Compound	Symmetry	Functional	Energy of formation [eV per atom]
Ru2InGe	P4/mmm	DFT (r2SCAN)	-0.13